First-principles data

## fcc Ba, (111) face, 14.3 Å thick
PET-OMat-S (machine-learned potential) results
surface energy: 0.18 J/m2

## ZrO2 (P4_2/nmc), (100) face, 7.2 Å thick
DFT (LDA) results
remark: doubtful: it includes the strain energy of another functional's geometry
surface energy: 1.34 J/m2
measured: ZrO2 (tetragonal, P42/nmc): mean surface energy = 0.9 J/m² (powder, nanostructure, surface enthalpy, nanocrystalline, area from XRD crystallite size, oxide melt solution calorimetry)

## HgZn2SeTe2 (P3m1), (11-20) face, 8.6 Å thick
DFT (PBEsol) results
surface energy: 0.19 J/m2

## Pt3Al (I4/mcm), (101) face, 4.5 Å thick
EAM (force field) results
remark: doubtful
surface energy: 1.86 J/m2

## Pb2SSe (P4/mmm), (110) face, 9.0 Å thick
PET-OMAD-S (machine-learned potential) results
surface energy: 0.29 J/m2

## zincblende GaAs, (110) face, 4.0 Å thick
MS2 results
remark: doubtful: it includes the strain energy of another functional's geometry
surface energy: 0.57 J/m2
measured: surface energy = 0.76 J/m² (single crystal, (110) face, double cantilever beam)

## orthorhombic CsPbBr3 (Pnma), (010) face, 9.1 Å thick
DFT (PBEsol) results
surface energy: 0.18 J/m2

## hcp Y, (11-20) face, 7.2 Å thick
rev-vdW-DF2 results
remark: doubtful: it includes the strain energy of another functional's geometry
surface energy: 1.13 J/m2

## H-LaBO3, (010) face, 5.1 Å thick
DFT (PBE) results
surface energy: 0.93 J/m2

## Na3Pb2 (C2/m), (110) face, 15.2 Å thick
DFT (PBEsol) results
remark: doubtful: it includes the strain energy of another functional's geometry
surface energy: 0.37 J/m2

## InAl2P2As (P3m1), (11-20) surface, 6.0 Å film
DFT (PBE) results
remark: doubtful: it includes the strain energy of another functional's geometry
surface energy: 0.69 J/m2

## Ta4SeS (P4mm), (110) face, 7.1 Å thick
DFT (PBEsol) results
surface energy: 1.65 J/m2

## MoSn2 (P6222), (0001) surface, 12.3 Å film
DFT (PBEsol) results
remark: doubtful: it includes the strain energy of another functional's geometry
surface energy: 1.23 J/m2

## HfZr2N3 (Immm), (001) face, 19.4 Å thick
DFT (PBE) results
surface energy: 2.53 J/m2

## wurtzite CdTe (P6_3mc), (10-10) face, 15.9 Å thick
r²SCAN+D4 results
remark: doubtful: it includes the strain energy of another functional's geometry
surface energy: 0.32 J/m2

## YSc2In2N5 (I4mm), (110) face, 7.0 Å thick
DFT (PBE) results
surface energy: 0.84 J/m2

## layered hexagonal AlN, (0001) face, 18.8 Å thick
SCAN results
remark: doubtful: it includes the strain energy of another functional's geometry
surface energy: 1.00 J/m2

## TiSnS4 (Imma), (110) face, 5.0 Å thick
DFT (LDA) results
surface energy: 0.48 J/m2

## AuAg2 (P-3m1), (10-11) face, 4.8 Å thick
revPBE results
remark: doubtful: it includes the strain energy of another functional's geometry
surface energy: 0.53 J/m2

## HgZnS2 (P3m1), (11-20) face, 7.9 Å thick
DFT (PBEsol) results
surface energy: 0.25 J/m2

## Au2InSn (Pmn21), (100) surface, 6.1 Å film
DFT (PBEsol) results
surface energy: 0.77 J/m2

## KAlF4 (I-4m2), (100) face, 11.0 Å thick
DFT (PBE) results
surface energy: 0.17 J/m2

## HfSnO4 (Pnc2), (010) face, 9.8 Å thick
vdW-DF-C09 results
remark: doubtful: it includes the strain energy of another functional's geometry
surface energy: 2.30 J/m2

## rocksalt SnTe (Fm-3m), (110) face, 13.6 Å thick
DFT (LDA) results
remark: doubtful: it includes the strain energy of another functional's geometry
surface energy: 0.45 J/m2

## BaSrTiHfO6 (I-4), (100) surface, 11.4 Å film
DFT (PBEsol) results
surface energy: 1.19 J/m2

## collapsed tetragonal CaFe2As2 (I4/mmm), (100) surface, 7.9 Å film
optB88-vdW results
remark: doubtful: it includes the strain energy of another functional's geometry
surface energy: 1.65 J/m2

## TiTaGe2Si2 (C2), (100) face, 8.5 Å thick
DFT (PBE) results
remark: doubtful: it includes the strain energy of another functional's geometry
surface energy: 1.65 J/m2

## SrCaF4 (R-3m), (11-20) surface, 4.0 Å film
DFT (PBEsol) results
surface energy: 0.50 J/m2

## β-AlGaO3, (100) face, 11.8 Å thick
PET-MAD-S 1.6 (machine-learned potential) results
surface energy: 0.61 J/m2

## IrCu (P-6m2), (11-20) face, 5.3 Å thick
DFT (LDA) results
remark: doubtful: it includes the strain energy of another functional's geometry
surface energy: 2.93 J/m2

## BaPbSn2S4 (C2/m), (010) face, 4.2 Å thick
PET-OMat-S (machine-learned potential) results
surface energy: 0.16 J/m2

## fluorite-type CoSi2, (110) face, 7.5 Å thick
PET-OMat-S (machine-learned potential) results
surface energy: 1.62 J/m2